Calculated properties

According to r2SCAN, a near-interfacial (V_O + N) defect in the a-Al2O3/bixbyite In2O3(001) heterostructure (1.2 Å into the a-Al2O3 from interface 1) (remark: one site in one model; one charge is only metastable; the same calculation in HSE06 missed its lab check) has a 0/-1 transition level above the VBM of bixbyite In2O3 of 1.79 eV.